DFT results

| formula | symmetry | method | RI at 589 nm (polarization ⊥ c) | RI at 589 nm (along c) |
|---|---|---|---|---|
| ZnNiO2 | R-3m | r2SCAN+U shifted to the HSE06 gap | 2.17 | 2.19 |